DFT results

monoclinic LuAu$_{3}$As$_{2}$ in #12 / optPBE-vdW / N(E) within ~0.4 eV of E$_{F}$ 0.229 states/eV per atom
orthorhombic Mg$_{3}$MoN$_{4}$ in #31, -0.75% biaxial strain in the (010) plane / PBEsol (remark: doubtful) / electron effective mass 2.09 m₀
tetragonal Mn$_{4}$NiGa$_{5}$ in #123, on the lattice of Mn4NiAl5 / PBEsol / magnetization M 0.89 μB per atom
orthorhombic Rh$_{5}$Al$_{3}$ in #65, on the lattice of Pd5Al3 / HSE06 / theoretical band gap 0.00 eV
tetragonal ScNi$_{2}$Zn in #123 / LDA / bulk elastic modulus 164 GPa
HfZr3Ti4Ge4 in Amm2 / r2SCAN / N(E) within ~0.4 eV of E$_{F}$ 0.903 states/eV per atom
tetragonal InAlB$_{2}$N$_{4}$ in #121 / LAK / theoretical band gap 3.45 eV
rhombohedral BaVH$_{6}$ in #148 / LDA / magnetization M 0.14 μB per atom
trigonal ScAl$_{6}$BP$_{8}$ in #156 / PBEsol (remark: without LO-TO splitting) / highest Γ-point phonon frequency 682 1/cm
tetragonal F₂H₄LuSc in I4/mmm / HSE12s / theoretical lowest direct bandgap 4.002 eV
tetragonal Na$_{2}$ZnSnSe$_{4}$ in #121 / PBEsol / theoretical band gap 1.39 eV
rhombohedral Pb$_{2}$MgSn$_{2}$Te$_{5}$ in #166 / PBEsol / cell volume per atom 31.1 Å^3/atom